Calculated properties

compound; space group; case; theory; result
BaCuAs; P63/mmc; -; SG4; N(E) within ~0.4 eV of E_F 0.183 states/eV per atom
RuRb2Cl4Br2; I4/mmm, no. 139; -; PBEsol+SOC; "N(E) within ~0.4 eV of E_F 0.444 states/eV per atom; largest local spin magnetic moment μ_spin 1.364 μ_B; maximum absolute local orbital moment 0.205 μ_B"
Bi2Sn2Cu3Au; P3m1, no. 156; Au_Cu (q = 0) defect (next to 1 Au, 1 Cu and 6 Sn), periodic cell with 32 atoms; optB88-vdW; N(E) within ~0.4 eV of E_F 0.409 states/eV per atom
ZrPd3Ge2; Pmc21; Ti substituting for Zr, 1 in 4; r2SCAN+SOC; N(E) within ~0.4 eV of E_F 0.553 states/eV per atom
L12 Pt3Ti; Pm-3m, no. 221; Sc_Pt defect, 3.7% Sc substitution; OFR2; N(E) within ~0.4 eV of E_F 0.722 states/eV per atom
Ru6ZrHf5; Cmmm, no. 65; Va_Hf (q = 0) defect (site 1 of 3), periodic cell with 36 atoms; HSE; N(E) within ~0.4 eV of E_F 0.207 states/eV per atom
CoPt3; I4/mmm; Zn substituting for Co, 1 in 8; vdW-DF2; "N(E) within ~0.4 eV of E_F 1.279 states/eV per atom; spin polarization ratio near the Fermi energy -24.84 %; net spin magnetization integrated over the cell 18.01 μ_B; largest local spin magnetic moment μ_spin 1.823 μ_B"
ZnHf4C2Sb; P-6m2, no. 187; -; GGA-PBEsol; N(E) within ~0.4 eV of E_F 0.477 states/eV per atom
CoTa4P; I422, no. 97; As_P defect, 1 in every 4 substituted; r2SCAN-L; N(E) within ~0.4 eV of E_F 0.631 states/eV per atom
Mo3TiS4Se4; P3m1, no. 156; P_S defect (site 1 of 4), 1 in every 16 substituted; HSE06+D3(BJ); N(E) within ~0.4 eV of E_F 0.084 states/eV per atom
CaSb3; C2/m, no. 12; Va_Ca (q = 0) defect, periodic cell with 32 atoms; HISS; N(E) within ~0.4 eV of E_F 0.211 states/eV per atom
In4AuCu; I422, no. 97; -; GGA-PBEsol; N(E) within ~0.4 eV of E_F 0.345 states/eV per atom
Fe2Pt3Ni3; Pmmm; neutral H interstitial, 32-atom cell; optPBE-vdW; "N(E) within ~0.4 eV of E_F 0.992 states/eV per atom; spin polarization ratio near the Fermi energy -53.42 %; net spin magnetization integrated over the cell 37.09 μ_B; largest local spin magnetic moment μ_spin 3.039 μ_B"
Ti6WIr5; Cmmm; neutral Ir vacancy (site 1 of 3), 36-atom cell; GGA-PBEsol; N(E) within ~0.4 eV of E_F 0.701 states/eV per atom
Al2PdFe; P4/mmm, no. 123; Si_Al defect, 1 in every 16 substituted; MS-B86bl; N(E) within ~0.4 eV of E_F 0.246 states/eV per atom
ordered W0.75Mo0.25Ru3; Pmm2, no. 25; W_Ru (q = 0) defect (site 2 of 8), periodic cell with 32 atoms; BEEF-vdW; N(E) within ~0.4 eV of E_F 0.967 states/eV per atom
SrNiIn4; Cmcm; -; GGA-PBEsol; N(E) within ~0.4 eV of E_F 0.407 states/eV per atom
PdPt2CaSr3; R3m, no. 160; -; r2SCAN+SOC; "N(E) within ~0.4 eV of E_F 0.309 states/eV per atom; energy of mixing ΔE_mix (reference states: Ca4Pt2Pd and Sr4Pt2Pd, both in space group R-3m) 18.96 meV/atom"
Cu3AsS4; P-43m; Fe substituting for As, 1 in 4; HISS; "N(E) within ~0.4 eV of E_F 0.280 states/eV per atom; spin polarization ratio near the Fermi energy 47.41 %; net spin magnetization integrated over the cell 3.003 μ_B; largest local spin magnetic moment μ_spin 3.885 μ_B"
C15 Co2Ti; -; Pt_Co defect, 1 in every 16 substituted; SOGGA; N(E) within ~0.4 eV of E_F 1.393 states/eV per atom
CuSn3O4; -; F_O defect (next to 4 Sn) in a sheet, 1 in every 16 substituted; GGA-PBEsol; N(E) within ~0.4 eV of E_F 0.142 states/eV per atom
Ti6Ga2C; P-62m; -; GGA-PBEsol; N(E) within ~0.4 eV of E_F 0.927 states/eV per atom
PdFeNb2; P4/mmm, no. 123; Ni_Fe defect, 12.5% Ni substitution; GGA-PBEsol; N(E) within ~0.4 eV of E_F 0.921 states/eV per atom
Ca3As2P; P-62m, no. 189; -; DFT-LDA; N(E) within ~0.4 eV of E_F 0.099 states/eV per atom
Y6PAs5; C2/m, no. 12; -; HISS; N(E) within ~0.4 eV of E_F 0.042 states/eV per atom
CrTi; P6_3/mmc, no. 194; -; HISS; N(E) within ~0.4 eV of E_F 0.927 states/eV per atom
AlGa2Y6; P-62m, no. 189; Va_Y (q = 0) defect (12-fold site), periodic cell with 27 atoms; HSE; N(E) within ~0.4 eV of E_F 0.933 states/eV per atom
Al3AuZr2; R-3m, no. 166; Va_Au (q = 0) defect, periodic cell with 48 atoms; r²SCAN; N(E) within ~0.4 eV of E_F 0.724 states/eV per atom
AlTi2C MAX phase; -; Si_C defect, 1 in every 8 substituted; HSE; N(E) within ~0.4 eV of E_F 0.300 states/eV per atom
Cu3Ag4; R3m, no. 160; Cu_i (q = 0) defect, periodic cell with 28 atoms; r2SCAN+D3(BJ); N(E) within ~0.4 eV of E_F 0.272 states/eV per atom
Pd9PtNb2; P4/mmm, no. 123; -; DFT-LDA; N(E) within ~0.4 eV of E_F 0.534 states/eV per atom
TiWCo8Al2; P3m1; neutral Co vacancy (site 1 of 4), 36-atom cell; GGA-PBEsol; "N(E) within ~0.4 eV of E_F 1.273 states/eV per atom; spin polarization ratio near the Fermi energy -11.65 %; net spin magnetization integrated over the cell 8.977 μ_B; largest local spin magnetic moment μ_spin 1.082 μ_B"